{"formula": "wolframite-type VInO₄", "case": "(001)-oriented surface, terminated by O over O, from the bulk band edges", "xc": "DFT-HSE06", "electron affinity χ [eV]": 6.16}
{"formula": "trigonal Cd₂BaP₂", "sg": "#164", "case": "neutral vacant P site, P-rich regime", "xc": "r²SCAN+rVV10", "formation energy of the unrelaxed defect [eV]": 3.09, "change in net magnetic moment [μB]": 1}
{"formula": "gamma-Ge3N4", "sg": "Fd-3m", "case": "Sb on Ge's site, site 16d at 0.5 0.5 0.5, in equilibrium with the phases into which the crystal would decompose", "xc": "r²SCAN with HSE06 band edges", "defect formation energy at the valence band maximum (q = +1) [eV]": -0.19, "defect formation energy at the valence band maximum (q = 0) [eV]": 3.22}
{"formula": "CuAu-ordered Ga₀.₅Al₀.₅N", "case": "Si atom occupying an Al lattice site, at the defect's most favorable μ limit", "xc": "r²SCAN with HSE06 band edges", "defect formation energy with E_F halfway between the VBM and CBM [eV]": -0.45}
{"formula": "MnAlSi", "sg": "I4mm", "case": "N on Si's site", "xc": "r²SCAN with HSE06 band edges", "remark": "further charges may be stable", "ZPL position for electron capture by a center of charge +1 [eV]": 1.05, "relaxation energy for electron capture in charge state +1 [eV]": 0.09, "emission peak energy for radiative electron capture in charge state +1 [eV]": 0.95, "FWHM at 300 K of the luminescence from electron capture by a centre of charge +1 [eV]": 0.16}
{"formula": "monoclinic MgCaSi₂O₆", "sg": "#15", "case": "Mn atom occupying a Mg lattice site", "xc": "DFT-HSE06", "(+/0) charge transition level above the VBM [eV]": 2.17, "(+/0) charge transition level below the CBM [eV]": 4.33}
{"formula": "CsK2Sb", "sg": "Fm-3m", "case": "Sn on Sb's site", "xc": "r²SCAN+rVV10 with HSE06 band edges", "zero-phonon line for hole capture in charge state -1 [eV]": 1.14, "lattice reorganization energy λ (h⁺ capture, initial q = -1) [eV]": 0.26, "mean phonon energy E_ph for capture of a hole by the -1 charge state [meV]": 14, "HR factor S, lower limit (h⁺ capture, charge state -1)": 19.0, "crossing-point barrier for nonradiative multiphonon hole capture by the center in charge state -1 [eV]": 0.74, "peak emission energy E_em for hole capture at charge -1 (if radiative) [eV]": 0.88}
{"formula": "orthorhombic GaLa₃O₆", "sg": "#36", "case": "Cl atom occupying an O lattice site, Wyckoff position 4a (0, 0.45, 0.7)", "xc": "r²SCAN with HSE06 band edges", "300 K emission peak width (FWHM) for capture of a VBM hole by the -1 charge state [eV]": 0.75}
{"formula": "BeCdSi2As4", "sg": "I-4", "case": "(100) surface, ending in 2 As over BeCdSi2", "xc": "DFT-r2SCAN", "specific surface energy [J/m²]": 0.70}
{"formula": "monoclinic Y₂OS₂", "sg": "#14", "case": "antisite O on the S sublattice, crystallographic site 4e, x/a = 0.18, y/b = 0.63, z/c = 0.58", "xc": "r²SCAN with HSE06 band edges", "unpaired-spin count for q = +1": 1, "unpaired-spin count for q = 0": 0.00}
{"formula": "tetragonal Nb₂MgO₆", "sg": "#136", "case": "(100)-oriented surface, terminated by 3 O over MgNb₂, from the bulk band edges", "xc": "DFT-HSE06", "ionization potential [eV]": 8.72}
{"formula": "GaN", "case": "Ge–vacancy defect pair (Ge_Ga–Va_Ga)", "xc": "DFT-HSE06", "remark": "another spin is within 0.1 eV", "total magnetic moment in charge state +1 [μB]": 3}
{"formula": "monoclinic V₆O₁₃", "sg": "#12", "case": "(001)-oriented surface, terminated by 2 O over O", "xc": "DFT-r2SCAN", "azimuthally averaged tensile surface stress [N/m]": 3.8}
{"formula": "SrCaSi", "sg": "Pnma", "case": "N on Si's site, in the growth that favours it most", "xc": "r²SCAN with HSE06 band edges", "defect formation energy at the valence band maximum (q = +1) [eV]": 0.75, "defect formation energy at the valence band maximum (q = 0) [eV]": 1.44}
{"formula": "tetragonal Cu₃AsSe₄", "sg": "#121", "case": "(110)-oriented surface, terminated by CuAsSe₂ over Cu₂Se₂", "xc": "DFT-r2SCAN", "E_vac − E_F [eV]": 5.46}
{"formula": "PbGa2ZrCl8", "sg": "P2/m", "xc": "r²SCAN+rVV10", "formation energy from the elements [eV per atom]": -1.48}